Simulation summary

Calculations on the (100) FeScC₂ surface in P4/nmm (6.6 Å slab) with r2SCAN+rVV10 yield a workfunction of 3.71 eV.
Calculations on the (110) NbTaTi₃ surface in C2/m (6.4 Å slab) with HSE06 yield a calculated VBM–CBM gap of 0.00 eV.
Calculations on a neutral O-site vacancy (VO) (site 2 of 3) in Mn₂CrSbO₆ in P2₁/c (40-atom supercell) with SOGGA11 (remark: not the ground state) yield a calculated largest eigenvalue gap in the neighborhood of the Fermi level of 0.545 eV and a calculated electronic gap between occupied and empty levels of 0.545 eV.
Calculations on Al₂CuNi₃Ti₂ in P3m1 with PBEsol yield a DOS within ~0.4 eV of EF of 0.605 states/eV per atom.